Computed values

crystal  symmetry  theory  result
M-europium tantalate  -  r2SCAN  average Eu Bader charge 2.18 e; average Ta Bader charge 2.94 e; average O Bader charge -1.28 e
Ce4MoO10  #166  r²SCAN+U shifted to the HSE06 gap  n(E ⊥ c) at 589 nm 2.75; refractive index at 589 nm for light polarized along c 2.79